DFT results

CaBa2B2Se4S2 in P-1 | r2SCAN+rVV10 (remark: doubtful: it includes the strain energy of another functional's geometry) | enthalpy of mixing ΔH_mix from the C2/m end members Ba2CaB2S6 and Ba2CaB2Se6 0.303 meV atom⁻¹